Computed values

We ran r²SCAN+rVV10 on C22H24Er2O16 (P-1, no. 2) and found that its elastic stiffness constant C11 is 55.1 GPa, its elastic stiffness constant C12 is 11.9 GPa, its elastic stiffness constant C13 is 21.3 GPa, its elastic stiffness constant C22 is 58.1 GPa, its elastic stiffness constant C23 is 25.6 GPa and its elastic stiffness constant C33 is 99.7 GPa.
When Ba5As3H (P6_3/mcm, no. 193) is calculated with r²SCAN+rVV10, the electron band mass is 0.60 mₑ.
We ran r²SCAN on Sc8Ge3PS4 (R-3m, no. 166) and found that its unscreened Drude ħω_p is 3.10 eV, its smallest principal Drude plasma energy ħω_p is 3.05 eV, its position of the lowest plasmon resonance is 17.93 eV, its solar absorptivity of the opaque material is 58 %, its T_lum (film thickness 10 nm) is 34 % and its hyperbolic bandwidth is 0.00 eV.
We ran r²SCAN on Ca2BiTaO6 (R-3, no. 148) and found that its nearest-neighbour bond length d(Ta–O) is 2.00 Å, its nearest-neighbour bond length d(Ca–O) is 2.30 Å and its nearest-neighbour bond length d(Bi–O) is 2.36 Å.
When Ti2IrAl (F-43m, no. 216) is calculated with r²SCAN, the nearest-neighbour bond length d(Ti–Al) is 2.69 Å, the nearest-neighbour bond length d(Ti–Ir) is 2.69 Å and the nearest-neighbour spacing d(Ti–Ti) is 2.69 Å.
When YCuAl (Pnma, no. 62) is calculated with r²SCAN, the ⟨q_Bader⟩(Y) is 1.59 e, the ⟨q_Bader⟩(Cu) is -1.84 e and the ⟨q_Bader⟩(Al) is 0.24 e.
When MnGeTeO6 (P312, no. 149) is calculated with r²SCAN+U, the electron DOS mass mde is 0.37 mₑ, the effective conduction band density of states (300 K) is 5.7e+18 per cm³, the energy distance to the next-lowest conduction band with the same spin orientation is 1.36 eV, the hole effective mass is 13 mₑ, the valence-band density-of-states effective mass is 15 mₑ and the effective density of states in the valence band at 300 K is 1.4e+21 per cm³.
We ran r²SCAN on Zr2FeAl3 (P63/mmc) and found that its elastic stiffness constant C11 is 237 GPa, its elastic stiffness constant C12 is 62.8 GPa, its elastic stiffness constant C13 is 59.1 GPa, its elastic stiffness constant C33 is 252 GPa and its elastic stiffness constant C44 is 94.7 GPa.